formula & system & method & electron affinity (EA) [eV] \\
\hline
α-H$_{2}$Mg & (1 0 0) facet, d$_{slab}$ = 20.1 Å & r2SCAN+D3(BJ)-ATM & 2.49 \\